Ti3RuIr2 (space group P4/mmm); r²SCAN; mean atoms-in-molecules (AIM) basin volume for Ti: 9.0 Å^3; mean atoms-in-molecules (AIM) basin volume for Ru: 19.0 Å^3; mean atoms-in-molecules (AIM) basin volume for Ir: 21.3 Å^3
Ir4Pt (space group Immm); r²SCAN; mean atoms-in-molecules (AIM) basin volume for Ir: 14.3 Å^3; mean atoms-in-molecules (AIM) basin volume for Pt: 14.7 Å^3
AsLaNiPdSb (space group P4/nmm); r²SCAN; mean atoms-in-molecules (AIM) basin volume for La: 21.6 Å^3; mean atoms-in-molecules (AIM) basin volume for Ni: 14.8 Å^3; mean atoms-in-molecules (AIM) basin volume for Pd: 18.6 Å^3; mean atoms-in-molecules (AIM) basin volume for Sb: 23.3 Å^3; mean atoms-in-molecules (AIM) basin volume for As: 20.7 Å^3
Ce2KNbO6 (space group C2/m); r²SCAN+U; mean atoms-in-molecules (AIM) basin volume for K: 17.9 Å^3; mean atoms-in-molecules (AIM) basin volume for Ce: 17.9 Å^3; mean atoms-in-molecules (AIM) basin volume for Nb: 10.4 Å^3; mean atoms-in-molecules (AIM) basin volume for O: 15.0 Å^3